## B4P2AsSb (R3m)
optB88-vdW results
electron band mass: 0.33 m0

## Na3Fr2Br4Cl (C2/m)
r2SCAN results
electron band mass: 0.35 m0

## YInGa2N4 (I-4)
MS2 results
electron band mass: 0.19 m0

## Cd5MgS4Te2 (Pmm2)
TASK results
electron band mass: 0.21 m0

## Na2BF5 (I41/amd)
r2SCAN results
electron band mass: 0.64 m0

## Sc2LiNaTe4 (I-4)
PBEsol results
electron band mass: 1.77 m0

## LaPtBiO6 (P312)
OFR2 results
electron band mass: 0.94 m0

## AlNaPoTe (Ima2)
r2SCAN+D3(BJ)-ATM results
electron band mass: 0.28 m0

## LiScRhP (F-43m)
PBEsol results
electron band mass: 0.42 m0

## ZrMg2O4 (C2/m)
PBEsol results
electron band mass: 0.73 m0

## Ba3MgO4 (Pmmm)
optB88-vdW results
remark: doubtful
electron band mass: 0.57 m0

## Ca2SrO3 (P-3m1)
r2SCAN results
electron band mass: 0.55 m0